Computed values

Q: What does r2SCAN+rVV10 give for NaLa2USe6 (No. 146)?
A: The net magnetization is 0.00 Bohr magnetons per atom.

Task: estimate the r2SCAN+rVV10 result for Ba4P2Se (No. 141).
Answer: principal component of the electric field gradient at the barium site 1.85 ×10²¹ V/m², η_Q(Ba) 0.92, Ba quadrupolar coupling magnitude 10.6 MHz, highest nuclear quadrupole resonance frequency of barium 5.98 MHz, principal component of the electric field gradient at the phosphorus site 1.86 ×10²¹ V/m² and η_Q(P) 0.73

Task: estimate the r2SCAN result for LaYGa3 (No. 63).
Answer: lightness (L*) 72, a* (CIELAB colour) 4, color parameter b* -1 and CIELAB chroma 5

Q: What does r2SCAN give for Ca3Ni4Sn2 (No. 12)?
A: The C_abs/V of a small sphere in water (400–700 nm) is 25 μm²/μm³ and the C_abs/V of a small sphere in water (700–1350 nm) is 6.9 μm²/μm³.

Q: What does r2SCAN give for Dy2PdGe6 (No. 64)?
A: The formation energy is -0.62 eV/atom.

Task: estimate the r2SCAN result for Mg2PdSi2 (No. 12).
Answer: C_abs/V of a small sphere in water (400–700 nm) 12 μm²/μm³ and C_abs/V of a small sphere in water (700–1350 nm) 7.3 μm²/μm³

Q: What does r2SCAN give for Sr2Ag4Sn3Bi (No. 115)?
A: The reflectance at 450 nm is 47 %, the reflectance at 550 nm is 35 %, the reflectance at 633 nm is 53 % and the reflectance at 650 nm is 55 %.

Task: estimate the r2SCAN result for Ba2Pt6InSi (C2/m).
Answer: mean Bader atomic volume of barium 25.8 Å3, mean Bader atomic volume of platinum 24.1 Å3, mean Bader atomic volume of indium 19.2 Å3 and mean Bader atomic volume of silicon 10.2 Å3

Q: What does r2SCAN give for TmAlCO (No. 186)?
A: The effective mass of electrons is 0.47 m_0.

Q: What does r2SCAN give for Mo5SiP2 (No. 71)?
A: The cell volume per atom is 14.7 Å3/atom.

Task: estimate the HSE06 result for NbMnCoAl (No. 216).
Answer: calculated E_g 1.18 eV

Q: What does r2SCAN give for Zr3Cu6Ga5 (No. 71)?
A: The formation energy is -0.40 eV/atom.

Q: What does r2SCAN give for Ba2Pd2Cu15 (R-3m)?
A: The Ba 5d partial density of states at the Fermi level per eV per Ba atom is 0.44, the Pd 4d partial density of states at the Fermi level per eV per Pd atom is 0.20 and the Cu 3d partial density of states at the Fermi level per eV per Cu atom is 0.082.

Q: What does r2SCAN give for Zr6VSb2 (No. 189)?
A: The cell volume per atom is 22.0 Å3/atom.

Q: What does r2SCAN give for DyNi4P2 (No. 136)?
A: The mean Bader atomic volume of dysprosium is 14.1 Å3, the mean Bader atomic volume of nickel is 11.1 Å3 and the mean Bader atomic volume of phosphorus is 15.1 Å3.

Q: What does r2SCAN give for Ta4Ni4Ir5 (I4/m)?
A: The formation energy is -0.50 eV/atom.

Task: estimate the HSE06 result for BaV13O18 (No. 2).
Answer: calculated smallest direct gap 1.44 eV

Q: What does r2SCAN give for SrBe2AsP (No. 107)?
A: The r2SCAN band gap without spin-orbit coupling is 0.94 eV.

Task: estimate the r2SCAN result for Mg14AlBi (No. 38).
Answer: Al 3p partial density of states at the Fermi level per eV per Al atom 0.40, Bi 6s partial density of states at the Fermi level per eV per Bi atom 0.030 and Bi 6p partial density of states at the Fermi level per eV per Bi atom 0.24

Q: What does r2SCAN give for Y4NSeS2 (P2/m)?
A: The C_abs/V of a small sphere in water (400–700 nm) is 34 μm²/μm³ and the C_abs/V of a small sphere in water (700–1350 nm) is 7.8 μm²/μm³.

Task: estimate the r2SCAN result for L21 TiMnRh2.
Answer: real part of the dielectric constant at a wavelength of 633 nm 6.6 and imaginary part of the relative permittivity at 633 nm 25

Task: estimate the r2SCAN result for YHf4Ru5 (No. 123).
Answer: lightness (L*) 76, a* (CIELAB colour) 2, color parameter b* 7 and CIELAB chroma 8

Task: estimate the r2SCAN result for Ba5TiN4F2 (No. 38).
Answer: distance between the nearest titanium and nitrogen atoms 1.96 Å, distance between the nearest barium and nitrogen atoms 2.57 Å and distance between the nearest barium and fluorine atoms 2.71 Å

Task: estimate the r2SCAN result for VRu5Ga4 (P4/mmm) (remark: metallic, and in good metals electrons carry most of the heat).
Answer: bulk modulus divided by modulus of rigidity 2.14, longitudinal sound velocity v_L 6.11 km s⁻¹, transverse acoustic velocity 3.28 km s⁻¹, Debye-averaged speed of sound 3.66 km s⁻¹, Debye temp. 458 K and lower limit of lattice thermal conductivity 1.2 W/(m·K)